When a neutral tin-site vacancy (V(Sn)) in SnSi2N4 (space group Cc) (28-site supercell) is calculated with LAK, the total spin moment per cell is 4 Bohr magnetons and the maximum spin magnetic moment on a single atom is 0.625 Bohr magnetons. We ran DFT-r2SCAN on the (10-10) surface of Hf6VAs2 (space group P-62m) (6.4 Å film) and found that its average nearest-neighbor distance is 2.733 Å, its film thickness (nucleus to nucleus) is 4.688 Å and its minimum atomic pair distance r_min is 2.664 Å. We ran DFT-HSE06 on a neutral indium antisite on the yttrium site (In(Y)) (8-fold site) in Y-Sc-In compound Y3ScIn4 (space group P4/mmm) (32-site supercell) and found that its electronic density of states near the Fermi level (within about 0.4 eV) is 0.484 states/eV per atom. We ran rVV10 on a 2D slab of NbS2 (niobium disulphide) (space group R3m) (number of layers: 4) and found that its energy of cleavage is 0.58 J/m2. When ZrN (zirconium mononitride) (space group P-62m) is calculated with DFT (LDA), the electronic density of states near the Fermi level (within about 0.4 eV) is 0.583 states/eV per atom. When the Rh-Pt-Al compound RhPtAl2 (space group Cmmm) is calculated with rVV10, the electronic density of states near the Fermi level (within about 0.4 eV) is 0.332 states/eV per atom. We ran DFT-PBEsol on a substitutional antimony impurity at the magnesium site (Sb(Mg)) in MgAl2O4 (magnesium aluminum oxide) (space group Cmcm) (substituted fraction x = 1/10) and found that its substitution energy E_sub is 8.48 eV. When Pt2TeSCl4 (space group P1) is calculated with r2SCAN+rVV10, the Voigt–Reuss–Hill shear modulus is 13.19 GPa, the Hill-averaged Young's modulus is 33.61 GPa, the ΔE_mix vs. P-1 PtTeCl2 and P-1 PtSCl2 is 13.39 meV per atom and the polycrystalline Poisson's ratio ν (Hill average) is 0.274. When a substitutional arsenic impurity at the antimony site (As(Sb)) in europium magnesium antimonide EuMg2Sb2 (space group P-3m1) (25% As substitution) is calculated with SCAN+rVV10, the electronic density of states near the Fermi level (within about 0.4 eV) is 1.240 states/eV per atom, the spin polarization P close to the Fermi level is 99.34 %, the total spin moment per cell is 14 Bohr magnetons and the maximum spin magnetic moment on a single atom is 6.649 Bohr magnetons. We ran HSE03 on NiGeO3 (space group R-3) and found that its magnetization M is 0.40 μB/atom. When La4SnSb2 (space group I-42d) is calculated with HSEsol, the electronic density of states near the Fermi level (within about 0.4 eV) is 0.778 states/eV per atom. When a 2D slab of tungsten rhenium telluride WReTe4 (space group P-1) (number of layers: 2) is calculated with HSE06+D3(BJ), the electronic density of states near the Fermi level (within about 0.2 eV) is 0.209 states/eV per atom. We ran DFT-HSE06 on the barium gold antimonide BaAuSb (space group P6_3/mmc) and found that its computed E_LUMO − E_HOMO is 0.000 eV. When a (110)-oriented surface of pyrite-type SiN2 (film thickness 7.9 Å) is calculated with DFT (LDA) (remark: doubtful: it includes the strain energy of another functional's geometry), the surface energy is 4.98 J/m2. When a substitutional cadmium impurity at the zinc site (Cd(Zn)) in ordered Mg0.6Zn0.4 (space group C2/m) (substituted fraction x = 1/12) is calculated with DFT-r2SCAN, the electronic density of states near the Fermi level (within about 0.4 eV) is 0.280 states/eV per atom. When ordered CaAgAl1.5Ga1.5 (space group C2) is calculated with DFT (LDA) (remark: doubtful: it includes the strain energy of another functional's geometry), the formation energy is -0.41 eV atom⁻¹.